Computed values

gas-phase reaction BH2(OiPr) → BH2(OH) + propene; transition-state theory on ωB97M-V//PBE0-D3(BJ) (remark: not checked against measurements); log10(k∞/s⁻¹) at 200 °C -13.9; log10(k∞/s⁻¹) at 300 °C -8.9; log10(k∞/s⁻¹) at 400 °C -5.4
the gas-phase reaction B(NiPr2)3 → BH(NiPr2)2 + iPrN=CMe2; transition-state theory on ωB97M(2)//PBE0-D3(BJ) (remark: not checked against measurements); log10(k∞/s⁻¹) at 200 °C -14.8; log10(k∞/s⁻¹) at 300 °C -9.8; log10(k∞/s⁻¹) at 400 °C -6.2
gas-phase reaction GeMe3(NHEt) → GeMe3(NH2) + C2H4; transition-state theory on ωB97M-V//PBE0-D3(BJ) (remark: not checked against measurements); log10(k∞/s⁻¹) at 200 °C -16.6; log10(k∞/s⁻¹) at 300 °C -11.4; log10(k∞/s⁻¹) at 400 °C -7.7
gas-phase reaction TiCpEt3 → TiCpHEt2 + C2H4; transition-state theory on CCSD(T)//PBE0-D3(BJ) (remark: not checked against measurements); log10(k∞/s⁻¹) at 200 °C -1.4; log10(k∞/s⁻¹) at 300 °C 1.1; log10(k∞/s⁻¹) at 400 °C 2.9
gas-phase reaction Ti(NMe2)3(OtBu) → Ti(NMe2)3(OH) + Me2C=CH2; transition-state theory on ωB97M-V (remark: not checked against measurements); log10(k∞/s⁻¹) at 200 °C -13.9; log10(k∞/s⁻¹) at 300 °C -9.1; log10(k∞/s⁻¹) at 400 °C -5.7
the gas-phase reaction Ga(NiPr2)3 → Ga(NHiPr)(NiPr2)2 + propene; transition-state theory on r2SCAN-D4//PBE0-D3(BJ) (remark: not checked against measurements); log10(k∞/s⁻¹) at 200 °C -15.1; log10(k∞/s⁻¹) at 300 °C -10.2; log10(k∞/s⁻¹) at 400 °C -6.6
gas-phase reaction SiH2(NMe2)2 → SiH3(NMe2) + MeN=CH2; transition-state theory on r2SCAN-D4//PBE0-D3(BJ) (remark: not checked against measurements); log10(k∞/s⁻¹) at 200 °C -17.5; log10(k∞/s⁻¹) at 300 °C -12.2; log10(k∞/s⁻¹) at 400 °C -8.4
gas-phase reaction Zn(OtBu)2 → Zn(OH)(OtBu) + Me2C=CH2; transition-state theory on PBE0-D3(BJ) (remark: not checked against measurements); log10(k∞/s⁻¹) at 200 °C -12.7; log10(k∞/s⁻¹) at 300 °C -7.9; log10(k∞/s⁻¹) at 400 °C -4.6
gas-phase reaction InH2(NiPr2) → InH2(NHiPr) + propene; transition-state theory on CCSD(T)//PBE0-D3(BJ) (remark: not checked against measurements); log10(k∞/s⁻¹) at 200 °C -15.9; log10(k∞/s⁻¹) at 300 °C -10.8; log10(k∞/s⁻¹) at 400 °C -7.1
gas-phase reaction PH2(SMe) → PH + MeSH; transition-state theory on ωB97M-V//PBE0-D3(BJ) (remark: not checked against measurements; the saddle lies below the separated products; the products need a change of spin); log10(k∞/s⁻¹) at 200 °C -11.5; log10(k∞/s⁻¹) at 300 °C -7.1; log10(k∞/s⁻¹) at 400 °C -4.0
gas-phase reaction Hf(NMe2)3(OtBu) → Hf(NMe2)3(OH) + Me2C=CH2; transition-state theory on ωB97M(2)//PBE0-D3(BJ) (remark: not checked against measurements); log10(k∞/s⁻¹) at 200 °C -15.3; log10(k∞/s⁻¹) at 300 °C -10.3; log10(k∞/s⁻¹) at 400 °C -6.7
gas-phase reaction TeH(NEtMe) → TeH(NHMe) + C2H4; transition-state theory on CCSD(T)//PBE0-D3(BJ) (remark: not checked against measurements); log10(k∞/s⁻¹) at 200 °C -15.7; log10(k∞/s⁻¹) at 300 °C -10.6; log10(k∞/s⁻¹) at 400 °C -7.0
gas-phase reaction AlMe2(NHiPr) → AlMe2(NH2) + propene; transition-state theory on ωB97M(2)//PBE0-D3(BJ) (remark: not checked against measurements); log10(k∞/s⁻¹) at 200 °C -21.0; log10(k∞/s⁻¹) at 300 °C -15.0; log10(k∞/s⁻¹) at 400 °C -10.8
gas-phase reaction Hf(NMe2)(OMe)3 → HfH(OMe)3 + MeN=CH2; transition-state theory on ωB97M(2)//PBE0-D3(BJ) (remark: not checked against measurements; the saddle lies below the separated products); log10(k∞/s⁻¹) at 200 °C -7.6; log10(k∞/s⁻¹) at 300 °C -4.1; log10(k∞/s⁻¹) at 400 °C -1.6
the gas-phase reaction AlH2(NiPr2) → AlH3 + iPrN=CMe2; transition-state theory on PBE0-D3(BJ) (remark: not checked against measurements; the saddle lies below the separated products); log10(k∞/s⁻¹) at 200 °C -0.1; log10(k∞/s⁻¹) at 300 °C 2.2; log10(k∞/s⁻¹) at 400 °C 3.9
gas-phase reaction PH2(OiPr) → PH3 + Me2CO; transition-state theory on CCSD(T)//PBE0-D3(BJ) (remark: not checked against measurements); log10(k∞/s⁻¹) at 200 °C -21.6; log10(k∞/s⁻¹) at 300 °C -15.5; log10(k∞/s⁻¹) at 400 °C -11.2
gas-phase reaction SbH2Me → SbH + CH4; transition-state theory on ωB97M(2)//PBE0-D3(BJ) (remark: not checked against measurements; the products need a change of spin); log10(k∞/s⁻¹) at 200 °C -7.4; log10(k∞/s⁻¹) at 300 °C -3.7; log10(k∞/s⁻¹) at 400 °C -1.1
gas-phase reaction SbH2(NEtMe) → SbH2(NHMe) + C2H4; transition-state theory on CCSD(T)//PBE0-D3(BJ) (remark: not checked against measurements); log10(k∞/s⁻¹) at 200 °C -15.7; log10(k∞/s⁻¹) at 300 °C -10.6; log10(k∞/s⁻¹) at 400 °C -7.1
gas-phase reaction La(NHMe)3 → LaH(NHMe)2 + HN=CH2; transition-state theory on PBE0-D3(BJ) (remark: not checked against measurements; the saddle lies below the separated products); log10(k∞/s⁻¹) at 200 °C -5.1; log10(k∞/s⁻¹) at 300 °C -0.9; log10(k∞/s⁻¹) at 400 °C 2.0
gas-phase reaction HfCl3(OMe) → HfHCl3 + HCHO; transition-state theory on CCSD(T)//PBE0-D3(BJ) (remark: not checked against measurements; the saddle lies below the separated products); log10(k∞/s⁻¹) at 200 °C -15.2; log10(k∞/s⁻¹) at 300 °C -10.1; log10(k∞/s⁻¹) at 400 °C -6.5
gas-phase reaction GaCl2(NiPr2) → GaCl2(NHiPr) + propene; transition-state theory on PBE0-D3(BJ) (remark: not checked against measurements); log10(k∞/s⁻¹) at 200 °C -17.5; log10(k∞/s⁻¹) at 300 °C -12.1; log10(k∞/s⁻¹) at 400 °C -8.2
the gas-phase reaction GaMe2(NHEt) → GaHMe2 + HN=CHMe; transition-state theory on CCSD(T)//PBE0-D3(BJ) (remark: not checked against measurements); log10(k∞/s⁻¹) at 200 °C -4.3; log10(k∞/s⁻¹) at 300 °C -1.3; log10(k∞/s⁻¹) at 400 °C 0.9
gas-phase reaction Hf(NiPr2)(OMe)3 → Hf(NHiPr)(OMe)3 + propene; transition-state theory on ωB97M(2)//PBE0-D3(BJ) (remark: not checked against measurements); log10(k∞/s⁻¹) at 200 °C -18.3; log10(k∞/s⁻¹) at 300 °C -12.8; log10(k∞/s⁻¹) at 400 °C -8.9
the gas-phase reaction AlH2I → AlH + HI; transition-state theory on ωB97M(2)//ωB97M-V (remark: not checked against measurements); log10(k∞/s⁻¹) at 200 °C -15.6; log10(k∞/s⁻¹) at 300 °C -10.4; log10(k∞/s⁻¹) at 400 °C -6.8